Within optB88-vdW//rev-vdW-DF2, H transfer from adsorbed SiH3 to the Ni/Si-terminated NiSi(010) surface (unit cell with b < a < c) to give SiH2* and H* (remark: not checked against measurements; a pose with a barely broken bond is lower) is found to have a ΔE_rxn (species adsorbed separately) of -0.67 eV. the Mo(NH)Cl(ad) → Mo(HCl)N(ad) step on the Mo/N termination of β-Mo2N(001) was studied in rev-vdW-DF2 (remark: this method puts whole depositions too far uphill), where its ΔE_rxn (species adsorbed separately) equals 2.37 eV. The reaction H* + H* → H2(g) (recombinative desorption) at neighbouring atoms of two dimers in one row (Si-H and Ge-H) on strained Si0.5Ge0.5(001)-(2×1):H, lattice-matched in plane to Si (strain −2.0%) (2.36 nm² slab cell) was studied in r2SCAN+rVV10 (remark: not checked against measurements; one random arrangement of the alloy), where its reaction energy to the separated products equals 2.07 eV, its reaction energy with products still adsorbed equals 2.01 eV and its energy needed to release the adsorbed product into the gas phase equals 0.05 eV. Within optB88-vdW//rev-vdW-DF2, the reaction BH2Br* → BH2* + Br* on Mo(321) (remark: not checked against measurements) is found to have a ΔE_rxn (species adsorbed separately) of -1.50 eV. the reaction Mo((CH3)3CN)(N(CH3)2)* → Mo(N(CH3)2)* + (CH3)3CN* on Si-terminated tetragonal MoSi2(112) was studied in r2SCAN+rVV10//rev-vdW-DF2 (remark: this method puts whole depositions too far uphill), where its ΔE_rxn (species adsorbed separately) equals 0.13 eV. Within r2SCAN+rVV10//rev-vdW-DF2, scission of chemisorbed SiClCH3 into adsorbed CH3 and adsorbed SiCl on CsCl-type RuSi(110) with Ru/Si termination (remark: not checked against measurements) is found to have a ΔE_rxn (species adsorbed separately) of 0.77 eV. Within optB88-vdW//rev-vdW-DF2, the reaction CNH* → CN* + H* on Si-terminated ZrSi2(021) (axes c < a < b) (remark: not checked against measurements) is found to have a ΔE_rxn (species adsorbed separately) of -0.52 eV. The reaction C3H9OSi* + H2O → C3H10OSi + OH* at a full inhibitor layer of (dimethylamino)trimethylsilane (bound by SiMe3(NMe2) + H* → SiC3H9* + C2H7N; 3.0 per nm²) on hydroxylated m-ZrO2(-111) with 4.5 × 10¹⁴ bridging OH/cm² (lateral cell area: 1.33 nm²) was studied in HSE06-D3(BJ)//r2SCAN+rVV10 (remark: r2SCAN+rVV10 missed its lab check on layers' densities and losses), where its ΔE_rxn (separated reactants → adsorbed products) equals 0.00 eV, its reaction energy between isolated reactants and isolated products equals 0.94 eV and its energy cost of desorbing the volatile by-product equals 0.95 eV. Within r2SCAN+rVV10//rev-vdW-DF2, the reaction CO* → C* + O* on Ru(0001) precovered with 11.8 O per nm² (1.02 nm² cell) (remark: not checked against measurements) is found to have a ΔE_rxn (species adsorbed separately) of 2.29 eV. The reaction Al-O + HF → Al-F + H-O of one molecule with one Al-O bond in amorphous Zr2Al2O7 (at one 1.74 Å bond picked for a low transition state, with the attacked Al bonded to 4 O, and the leaving O to 2 Al and 1 Zr at angles of 115° and 129° to the bond) was studied in r2SCAN on r2SCAN+rVV10 geometries (remark: the same calculation in r2SCAN+rVV10 missed its lab check on reaction energies; a learned potential made the glass; other bonds change too; the search is unsure in glasses with a metal; the molecule splits at another bond first; the attacked bond doesn't fully break), where its reaction energy relative to the gas-phase molecule and the pristine glass (negative = exothermic) equals -0.75 eV. The reaction BuSH → SBu* + H* (by S-H scission, opening one of the surface's Si-O bonds; BuSH = butanethiol) on a-SiO2 with 4.1 F/nm² (lateral cell area: 1.45 nm²) was studied in rev-vdW-DF2//r2SCAN+rVV10 (remark: not checked against measurements; one patch of a glass that a learned potential made; the slab has a lower form), where its ΔE_rxn (separated reactants → adsorbed products) equals -0.19 eV. Within rev-vdW-DF2//r2SCAN+rVV10, the reaction O-H* + Ru(EtCp)2 → O-Ru(EtCp)* + EtCpH (Ru(EtCp)2 = bis(ethylcyclopentadienyl)ruthenium) at a full inhibitor layer of (dimethylamino)trimethylsilane (bound by SiMe3(NMe2) + H* → SiC3H9* + C2H7N; 2.5 per nm²), less one molecule per cell, on disordered RuO2/Ru(0001) with 3.8 OH nm⁻², a stand-in for ruthenium's native oxide (lateral cell area: 1.57 nm²) (remark: not checked against measurements; its electronic state is in doubt; one patch of a glass that a learned potential made; the separated products may be too high) is found to have a reaction energy between isolated reactants and isolated products of 0.79 eV. the elementary step Al(CH3)3* + TiBr4* → Al(CH3)3Br* + TiBr3* on the Al-terminated (110) surface of γ-TiAl was studied in optB88-vdW//rev-vdW-DF2 (remark: this method puts whole depositions too far uphill), where its ΔE_rxn (species adsorbed separately) equals 0.42 eV. Within optB88-vdW//rev-vdW-DF2, the reaction SiH3N(CH3)2* → N(CH3)2* + SiH3* on Si-terminated MnP-type RhSi(011) (axes b < a < c) (remark: not checked against measurements) is found to have a ΔE_rxn (species adsorbed separately) of -0.22 eV. Within HSE06-D3(BJ)//r2SCAN+rVV10 with a CCSD(T) cluster correction, the reaction H(g) + H* → H2(g) (abstraction by a radical) at a surface Si atom on H-covered Si(001)-2×1, strained by −3.0% in its plane (2.22 nm² cell) (remark: not checked against measurements) is found to have an energy of the separated products relative to the separated reactants of -1.09 eV, a product-complex energy relative to the separated reactants (products adsorbed, not yet desorbed) of -1.14 eV and an energy needed to release the adsorbed product into the gas phase of 0.05 eV. Within rev-vdW-DF2//r2SCAN+rVV10, the reaction N-H* + SiH3Cl → N-SiH3* + HCl on a-Si2N2O with mixed termination (1.7 NH2 + 3.4 OH + 3.4 NH per nm²) (lateral cell area: 1.18 nm²) (remark: not checked against measurements; its edge-sharing tetrahedra may be unusually reactive; one patch of a glass that a learned potential made; the slab has a lower form) is found to have a reaction energy between isolated reactants and isolated products of 0.40 eV. Within HSE06-D3(BJ)//r2SCAN+rVV10, the reaction BuSH → SBu* + H* (by S-H scission; BuSH = butanethiol) on OH-terminated amorphous HfO2 (6.7 OH nm⁻²) (lateral cell area: 1.19 nm²) (remark: not checked against measurements; one patch of a glass that a learned potential made; the product is barely a minimum) is found to have a ΔE_rxn (separated reactants → adsorbed products) of -0.99 eV. the reaction Ti(CH3CH(CH3)O)4(NH3)* → Ti(CH3CH(CH3)O)4(NH2)* + H* on N/Ti-terminated TiN(100) was studied in rev-vdW-DF2 (remark: this method puts whole depositions too far uphill), where its ΔE_rxn (species adsorbed separately) equals 0.01 eV. the reaction Ni(Cp)* + H* → Ni* + CpH* on Si-terminated NiSi2(111) was studied in r2SCAN+rVV10//rev-vdW-DF2 (remark: this method puts whole depositions too far uphill), where its ΔE_rxn (species adsorbed separately) equals -0.03 eV. Within rev-vdW-DF2, the reaction Ru(acac)2* + H* → Ru(acac)* + Hacac* on Al-terminated RuAl(100) (Hacac: acetylacetone (enol), acac: acetylacetonate) (remark: this method puts whole depositions too far uphill) is found to have a ΔE_rxn (species adsorbed separately) of 0.48 eV. The reaction N-H* + Ru(C6H6)(chd) → N-Ru(C6H6)(chd·H)* (Ru(C6H6)(chd) = (benzene)(1,3-cyclohexadiene)ruthenium) on amorphous Si3N4 with 4.3 NH2 and 4.3 NH per nm² (1.16 nm² cell) was studied in optB88-vdW//r2SCAN+rVV10 (remark: not checked against measurements; its edge-sharing tetrahedra may be unusually reactive; one patch of a glass that a learned potential made; other bonds change too; the slab has a lower form), where its ΔE_rxn (separated reactants → adsorbed products) equals -0.26 eV. Within ωB97M-V//r2SCAN+rVV10, the etch step *GaCl + *N + HF(g) + H2O(g) → *GaCl-F + *N-H + H2O(g) (HF splitting its H-F bond over GaCl and N, with H2O as the proton's relay) on GaN(0001), with three Cl for every four top Ga atoms (initial N site coordination: 4 Ga at 1.93/1.94/1.95/1.98 Å, A_cell = 1.05 nm²) (remark: not checked against measurements; other bonds change too; the polar slab has an unscreened field; the product isn't quite the equation's) is found to have a ΔE (separated reactants → separated products) of 0.64 eV, a final-state energy before desorption, relative to the separated reactants of -0.31 eV and an energy of the desorbed gaseous product relative to its adsorbed state of 0.95 eV. The reaction O-H* + SiMe3(NMe2) → O-SiMe3* + HNMe2 (SiMe3(NMe2) = (dimethylamino)trimethylsilane) on Cu2O(100) with 5.6 bridging OH per nm² (a model of copper's native oxide) (1.43 nm² cell) was studied in r2SCAN+rVV10 (remark: not checked against measurements), where its ΔE_rxn (separated reactants → adsorbed products) equals -1.77 eV, its reaction energy between isolated reactants and isolated products equals -1.06 eV and its energy cost of desorbing the volatile by-product equals 0.71 eV. Within RPBE//r2SCAN+rVV10, the reaction O-H* + Hf(NMe2)4 → O-Hf(NMe2)3* + HNMe2 (first ligand exchange) on anatase TiO2(001) with a terminal hydroxyl coverage of 4.7 OH/nm² (1.28 nm² slab cell) (remark: not checked against measurements) is found to have an energy of the separated products relative to the separated reactants of -0.71 eV, a product-complex energy relative to the separated reactants (products adsorbed, not yet desorbed) of -0.11 eV and an energy needed to release the adsorbed product into the gas phase of -0.60 eV.